DFT results

| Crystal | Space group | Case | Functional | Remark | Average distance from the In site to the atoms in its nearest-neighbour shell [Å] |
|---|---|---|---|---|---|
| orthorhombic Al2In4N3As3 | Amm2 | - | r2SCAN+D3(BJ) | doubtful: a label or description may not fit the structure that was computed | 2.287 |
| monoclinic In4CuO7 | C2/m | - | r²SCAN | - | 2.227 |
| monoclinic GaIn3N2Sb2 | Pm | - | rev-vdW-DF2 | - | 2.213 |
| monoclinic AgCu2In5 | Cm | - | r²SCAN | - | 3.206 |
| In5BN5P | Cm | - | r²SCAN | doubtful: the result may have an error that comes from the set-up or the analysis | 2.215 |
| monoclinic In3AlN2As2 | Pm | in the Ga3AlN2As2 lattice | r²SCAN | doubtful: a label or description may not fit the structure that was computed | 2.234 |
| Ga5In3N5As3 | Pm | - | PBEsol | - | 2.262 |
| monoclinic Cu3Ag3Sn2In2 | Pm | - | r²SCAN | doubtful: the result may have an error that comes from the set-up or the analysis | 2.877 |
| In5N2Sb3 | Cm | - | r²SCAN | - | 2.440 |
| In3Ga5C6 | Pm | - | r²SCAN | - | 2.210 |
| monoclinic InB3NP3 | Pm | - | r²SCAN | - | 2.669 |
| In2Al2NP3 | P3m1 | on the lattice of Ga2Al2NP3 | r²SCAN | doubtful: the result may have an error that comes from the set-up or the analysis | 2.319 |